r2SCAN+rVV10 run on N(SiH3)3/bare Ni(111), coverage 1.20 per nm², intact (remark: at best metastable, as a reacted form is lower in r2SCAN+rVV10) finished: shortest bond from adsorbate Si to surface Ni = 2.24 angstrom, shortest bond from adsorbate N to surface Ni = 2.12 angstrom, shortest bond from adsorbate H to surface Ni = 1.54 angstrom, maximum adsorption-induced Si–H bond length change = 0.246 angstrom, maximum adsorption-induced Si–N bond length change = 0.061 angstrom